gaseous BCl3(AsH3), name: (arsine)trichloroboron
functional: ωB97M-V//ωB97X-D3(BJ)
remark: DFT may falsely share the charge between the ion's pieces
change in the cation's energy on relaxing from the neutral's geometry (the cation is in loosely held pieces): -1.18 eV

gaseous InO2, name: indium dioxide
functional: ωB97M-V//ωB97X-D3(BJ)
remark: a ground state's spin is unsure; spin-contaminated
change in the cation's energy on relaxing from the neutral's geometry: -0.21 eV

gaseous SnCl(OH), name: chloro(hydroxo)tin
functional: ωB97M-V//ωB97X-D3(BJ)
change in the cation's energy on relaxing from the neutral's geometry: -0.48 eV
change in the anion's energy on relaxing from the neutral's geometry: -0.21 eV

gaseous Ta(SiMe3)F4, name: tetrafluoro(trimethylsilyl)tantalum
functional: ωB97M-V//ωB97X-D3(BJ)
change in the cation's energy on relaxing from the neutral's geometry (the cation is rearranged): -2.07 eV
change in the anion's energy on relaxing from the neutral's geometry: -0.70 eV

gaseous Nb(SiH3)Cl4, name: tetrachloro(silyl)niobium
functional: ωB97M-V//ωB97X-D3(BJ)
change in the cation's energy on relaxing from the neutral's geometry (the cation is rearranged): -2.14 eV
change in the anion's energy on relaxing from the neutral's geometry: -0.44 eV

gaseous FeF(CO), name: carbonylfluoroiron
functional: ωB97M-V//ωB97X-D3(BJ)
remark: not a one-electron transition, so may not be a spectrum's first strong band
change in the cation's energy on relaxing from the neutral's geometry: -0.88 eV

gaseous MoOCl(OEt), name: chloro(ethoxo)oxomolybdenum
functional: ωB97M-V//ωB97X-D3(BJ)
change in the cation's energy on relaxing from the neutral's geometry: -0.44 eV
change in the anion's energy on relaxing from the neutral's geometry: -0.14 eV

gaseous SiH2Et2, name: diethylsilane
functional: ωB97M-V//ωB97X-D3(BJ)
change in the cation's energy on relaxing from the neutral's geometry: -0.85 eV